Task: estimate the PET-MAD-S 1.6 (machine-learned potential) result for GePbCSn in Pmm2 (remark: doubtful: it relaxed to a cell whose proportions differ from the given one's by over 8%; without LO-TO splitting).
Answer: highest optical phonon frequency at Γ 516 cm^-1

Q: What does DFT-PBEsol give for Au₂NaN in P4/mmm (remark: without LO-TO splitting)?
A: The highest optical phonon frequency at Γ is 507 cm^-1.